Task: estimate the r2SCAN+rVV10 result for a disordered solid solution of AlAs0.255Sb0.745 in F-43m.
Answer: formation energy -0.3 eV/atom

Task: estimate the r²SCAN result for a disordered solid solution of LiTa0.25Nb0.75O3 in R3c.
Answer: mixing energy 0.8 meV/atom, interaction parameter 0.022 eV per shared site, density 5.34 g/cm³ and volume above Vegard's law 0.0 %

Q: What does r²SCAN give for Ag migration by the interstitial mechanism in Si2N2O (orthorhombic, charge 0, unpaired electrons: 1) (remark: this method missed its lab check)?
A: The migration barrier (along [0 0 1]) is 0.48 eV.

Q: What does r2SCAN with HSE06 band edges give for P on Si's site in 4H-SiC in P63mc (site 2a at 0 0 0, in the growth that favours it most) (remark: further charges may be stable)?
A: The formation energy with Fermi level in mid gap is 0.19 eV.